DFT results

gaseous SbCl3(NH3), name: amminetrichloroantimony by ωB97X-D3(BJ) => largest Cl-Sb-N angle 166 degrees